Calculated properties

| Crystal | Symmetry | System | Functional | Result |
|---|---|---|---|---|
| YNiAuZn | R3m | +2.25% biaxial strain in the (0001) plane | HSE06 | DOS near E_F (about ±0.2 eV) 0.458 states/eV per atom; avg. Fermi velocity v_F 6.633 10⁵ m/s; strain energy per atom 8.520 meV atom⁻¹; average in-plane stress (σ_xx + σ_yy)/2 (tensile > 0) 3.267 GPa |
| Nb6PtAl | Pm-3 | - | optPBE-vdW | DOS near E_F (about ±0.2 eV) 1.521 states/eV per atom |